First-principles data

## AgCuSe2SiTe2Zn (space group #5)
GGA-PBEsol results
volume: 25 Å³/atom

## As2STe2 (space group #10)
LDA results
calculated band gap: 0.0 eV

## Ca2CoO3 (space group #12)
GGA-PBEsol results
remark: not the ground state
density: 4.333 g/cm³
lattice constant a: 5.659 Å
lattice constant b: 9.556 Å
lattice constant c: 5.661 Å
β of the conventional cell: 110.5 °
mean distance from the Co site to its 6 nearest neighbours: 2.211 Å

## Pd2SSe (space group P-4m2)
LDA (VWN) results
density of states within about 0.2 eV of the Fermi level: 0.326 states/eV per atom
mean Fermi velocity: 2.134 10⁵ m/s

## NpPd2Si2 (space group #139)
r2SCAN-L results
remark: not the ground state
calculated band gap: 0.0 eV

## Co5Ti (space group #216)
r²SCAN results
remark: doubtful
density of states within about 0.2 eV of the Fermi level: 0.998 states/eV per atom
spin polarisation near the Fermi level: -57.01 %
shear modulus (Hill average): 79.40 GPa
Young's modulus (Hill average): 207.3 GPa
elastic constant C11: 258.4 GPa
elastic constant C12: 137.2 GPa

## NaO6SbSc2 (space group #146), cell parameters taken from NaSc2BiO6
HSE results
calculated smallest direct gap: 5.158 eV

## Al5BN5Sb (space group #156)
HSE results
calculated band gap: 0.0 eV

## La2LuO9Y3 (space group #156)
r²SCAN results
volume: 14 Å³/atom

## AsGa6P2Sb3 (space group #156), +2% biaxial strain parallel to (0001)
GGA-PBEsol results
energy relative to the unstrained cell: 8.231 meV/atom
mean in-plane stress, positive in tension: 2.560 GPa

## AgIn2Ni2Pd (space group #65)
LAK results
density of states within about 0.2 eV of the Fermi level: 0.530 states/eV per atom

## Gd6GeTe3Se2 (space group C2/m)
r²SCAN results
remark: not the ground state
net moment: 3.6 μB/atom

## S2Se6VW3 (space group #187)
LDA results
net moment: 0.1 μB/atom

## Pt3V2 (space group #71)
MEAM (force field) results
volume: 14 Å³/atom

## As4HfPd4Zr2 (space group #6), [001] axis strained by +2.25%, remaining dimensions unchanged
r²SCAN results
mean distance to the nearest neighbour: 2.593 Å
shortest distance from Hf to its first shell of neighbours: 2.755 Å
longest distance from Hf to its first shell of neighbours: 3.246 Å

## F6RaV (space group #166)
HSE results
net moment: 0.1 μB/atom

## WMn2AlB4 (space group Pmmm)
BLYP results
calculated band gap: 0.0 eV

## GaNa3Te4 (space group #121)
GGA-PBEsol results
remark: without LO-TO splitting
top optical phonon: 213 cm-1

## O12Se3W (space group #5), -1% axial strain in the [001] direction
r²SCAN results
energy relative to the unstrained cell: 0.893 meV/atom
uniaxial stress, positive in tension: -2.544 GPa

## Al6CoPtRu4 (space group #123), +1% biaxial strain parallel to (001)
r²SCAN results
calculated band gap: 0.0 eV

## InAl4As4Sb (space group I-4m2)
PET-OMat-S (machine-learned potential) results
shear modulus (Hill average): 33.00 GPa
Young's modulus (Hill average): 83.42 GPa
elastic constant C11: 109.8 GPa
elastic constant C12: 23.43 GPa
elastic constant C13: 44.05 GPa
elastic constant C33: 87.47 GPa

## BrNTi (space group #166)
rev-vdW-DF2 results
shear modulus (Hill average): 22.98 GPa
Young's modulus (Hill average): 60.33 GPa
elastic constant C11: 165.6 GPa
elastic constant C12: 69.04 GPa
elastic constant C13: 16.59 GPa

## Mg2Ni3O8 (space group C2/m)
r²SCAN results
calculated smallest direct gap: 1.218 eV

## Fe9Hf2Sc (space group #166), +4.5% biaxial strain parallel to (0001)
GGA-PBEsol results
density of states within about 0.4 eV of the Fermi level: 0.993 states/eV per atom
spin polarisation near the Fermi level: -5.30 %
largest spin moment on one atom: 2.087 μB
mean in-plane stress, positive in tension: 10.50 GPa

## AsPSnZn (space group #24)
PBEsol+U results
mean electron mass: 0.04 m_e

## Rh7Zn (space group #225)
HSE results
volume: 13 Å³/atom

## NiPdPtSi2 (space group #26), -1.2% biaxial strain parallel to (100)
r²SCAN results
volume: 13 Å³/atom

## LiPdV2 (space group #123)
HSEsol results
calculated band gap: 0.0 eV

## ordered Mg0.25Zn0.75S0.75Te0.25 (space group #156)
B1WC results
calculated smallest direct gap: 1.264 eV

## CoNi2Sn (space group #216)
PBEsol+DMFT results
largest lasting moment of a d shell in the paramagnet: 0.555 μB
largest instantaneous moment of a d shell: 1.452 μB
mass enhancement of the quasiparticles: 1.868

## ordered BaAl0.5Ga0.5SnH (space group #156), +1.5% axial strain in the [0001] direction
r²SCAN results
hole mass (harmonic mean over directions): 0.120 m_e
energy relative to the unstrained cell: 0.750 meV/atom
uniaxial stress, positive in tension: 0.752 GPa

## AlC2GeMo4 (space group #187)
HSEsol results
density of states within about 0.2 eV of the Fermi level: 0.429 states/eV per atom